Simulation summary

C3H5N5O3Zn in Cc; HSE06; calculated band gap: 6.24 eV
Ta3Ru in P4/mmm; r2SCAN; calculated band gap: 0.00 eV
F6InSiTl in No. 156; HSE06; calculated band gap: 4.99 eV
GaMg2Sr in No. 129; r2SCAN; calculated band gap: 0.00 eV
C15H17FN2O2 in No. 2; HSE06; calculated band gap: 4.05 eV
CaCoIn4 in No. 63; r2SCAN; calculated band gap: 0.00 eV
Cr5Ga2V in No. 115; HSE06; calculated band gap: 0.00 eV
Au5EuIn in No. 119; HSE06; calculated band gap: 0.00 eV
CsCeNiS3 in Cmcm; HSE06; calculated band gap: 1.56 eV
GeS2Ta in No. 194; HSE06; calculated band gap: 0.00 eV
F6PbRbSc in No. 74; HSE06; calculated band gap: 5.51 eV
AlSe in P63mc; HSE06; calculated band gap: 1.84 eV
Ag3In2Mg3 in No. 59; r2SCAN; calculated band gap: 0.00 eV
AcN4Na2Tc in No. 31; HSE06; calculated band gap: 3.02 eV
Ca2GeN2 in No. 135; r2SCAN; calculated band gap: 0.00 eV
BaS2Tl2 in No. 166; HSE06; calculated band gap: 2.27 eV